Calculated properties

Compound & Space group & System & Method & Remark & Result \\
\hline
cubic FeMgCs2C6N6 & Fm-3m, #225 & neutral N-site vacancy, 32 atoms/cell & DFT-HSE06 & doubtful & computed widest DOS gap near the Fermi level EF 1.956 eV \\
orthorhombic Sn2AuLi2 & Fddd, #70 & Pt-on-Au substitution, 1-in-6 replacement & HISS & - & DOS near EF (about ±0.4 eV) 0.234 states/eV per atom \\
trigonal Ta2Ba3LiO9 & P-3m1, #164 & - & BEEF-vdW & - & DOS near EF (about ±0.4 eV) 0.659 states/eV per atom \\
orthorhombic Al6IrCo5Ta4 & Fmm2, #42 & - & DFT-PBEsol & - & ΔEf -0.24 eV per atom \\
roquesite (copper indium sulfide) & - & I-on-S substitution, 1-in-16 replacement & PET-OMat-S (machine-learned potential) & - & substitution energy E_sub 1.10 eV \\
RhPd2In6 & P-3m1 & (0001) surface, 10.8 Å film & DFT-PBEsol & - & computed bandgap 0.00 eV \\
BaCaZn & P4/mmm & - & DFT (LDA) & - & DOS near EF (about ±0.2 eV) 0.802 states/eV per atom \\
trigonal ZrLaSbO6 & P312, #149 & - & DFT-PBEsol & - & softest optical mode frequency at q = 0 (negative if unstable) 90.54 cm⁻¹ \\
tetragonal FeScC2 & P4/nmm, #129 & - & DFT (LDA) & - & DOS near EF (about ±0.2 eV) 0.517 states/eV per atom; electron spin polarization in an energy window around EF -47.80 %; largest single-site spin moment (m_max) 1.140 μB \\
tetragonal Au3Y2Ca & P4/mmm, #123 & - & DFT-PBEsol & - & DOS near EF (about ±0.2 eV) 0.666 states/eV per atom \\
orthorhombic Ni5Pt3Fe4 & Amm2, #38 & neutral Pt-site vacancy (next to 6 Fe and 6 Ni), relative to the pure elements, supercell of 24 atoms & DFT-HSE06 & doubtful: it includes the strain energy of another functional's geometry & formation energy E_f 2.73 eV \\
MoAs2 & Cmc21 & (010) surface, 11.7 Å film & optB88-vdW & - & vacuum work function 4.84 eV \\